Computed values

K3LiHf2S6 (C2/m) by r2SCAN shifted to the HSE06 gap -> refractive index along c* at a wavelength of 589 nm 2.31, refractive index along the b axis at 589 nm 2.48, real part of the refractive index for E ∥ a at 589 nm 2.49
chalconatronite (Na₂Cu(CO₃)₂·3H₂O) by r2SCAN+rVV10 shifted to the HSE06 gap -> RI at 589 nm (close to the ab-plane normal) 1.50, refractive index along the b axis at 589 nm 1.54, 589 nm refractive index along an indicatrix axis inclined at 7° to a 1.59 [experiment: refractive index = 1.53 (chalconatronite, at 589 nm)]
Na2BaOsO5 (Immm) by r2SCAN shifted to the HSE06 gap -> real part of the refractive index for E ∥ a at 589 nm 3.45, refractive index along the b axis at 589 nm 2.48, refractive index n in the crystallographic c direction at λ = 589 nm 2.28
Cu₃Co(OH)₆Cl₂ (P2₁) by r2SCAN+U shifted to the HSE06 gap -> 589 nm refractive index along an indicatrix axis inclined at 40° to a 1.80, n at 589 nm along the indicatrix axis 30° from the crystallographic c axis 1.89, refractive index along the b axis at 589 nm 1.91
lawsonite (CaAl₂Si₂O₇(OH)₂·H₂O) (Cmcm) by r2SCAN shifted to the HSE06 gap -> real part of the refractive index for E ∥ a at 589 nm 1.64, refractive index along the b axis at 589 nm 1.65, refractive index n in the crystallographic c direction at λ = 589 nm 1.66
Cs4GaCl5 (I4) by r2SCAN+rVV10 shifted to the HSE06 gap -> ordinary refractive index at 589 nm 1.72, refractive index n in the crystallographic c direction at λ = 589 nm 1.73
KPbSbBr₆ (P3̄1c) by r2SCAN shifted to the HSE06 gap+SOC -> ordinary refractive index at 589 nm 2.27, refractive index n in the crystallographic c direction at λ = 589 nm 2.22
Rb₃PbCl₅ (Pnma) by r2SCAN shifted to the HSE06 gap+SOC -> real part of the refractive index for E ∥ a at 589 nm 1.79, refractive index along the b axis at 589 nm 1.83, refractive index n in the crystallographic c direction at λ = 589 nm 1.82